1. Mo4C3 (11-20) surface (R3m), 6.0 Å thick film: PBEsol surface energy 2.90 J/m²
2. CoAl6Ge2 (10-10) surface (P-62m), 17.2 Å thick film: PET-OMat-S (machine-learned potential) surface energy 0.66 J/m²
3. CsNaPtAs2 (100) surface (Cmcm), 13.6 Å thick film: PET-OMat-S+D3(BJ) (machine-learned potential) surface energy 0.50 J/m²
4. Ca3Zn2Si4 (001) surface (C2/m), 16.2 Å thick film: HSE06 (remark: doubtful: it includes the strain energy of another functional's geometry) surface energy 1.11 J/m²
5. Y3AsS2 (100) surface (Immm), 3.9 Å thick film: mBEEF (remark: doubtful: it includes the strain energy of another functional's geometry) surface energy 1.06 J/m²
6. Ir4RhAl5 (110) surface (P4/mmm), 8.5 Å thick film: HSE06 (remark: doubtful: it includes the strain energy of another functional's geometry) surface energy 2.18 J/m²
7. Sc2Zr2N3 (C2/m), (001) surface, 16.3 Å film: HISS+SOC (remark: doubtful: it includes the strain energy of another functional's geometry) surface energy 2.14 J/m²
8. Ta4SnC2As (11-20) surface (P-6m2), 8.1 Å thick film: HSE06 (remark: doubtful: it includes the strain energy of another functional's geometry) surface energy 2.36 J/m²
9. Co2AgCu2Al5 (010) surface (Cm), 8.0 Å thick film: optB88-vdW (remark: doubtful: it includes the strain energy of another functional's geometry) surface energy 1.63 J/m²
10. In2Te (0001) surface (P-3m1), 11.0 Å thick film: SevenNet-l3i5 (machine-learned potential) surface energy 0.13 J/m²
11. Rb2MgZn2Se4 (010) surface (C2/m), 4.0 Å thick film: PET-OMat-S (machine-learned potential) surface energy 0.29 J/m²
12. Y2PdGe2 (100) surface (P4/mbm), 13.5 Å thick film: r2SCAN+SOC surface energy 1.28 J/m²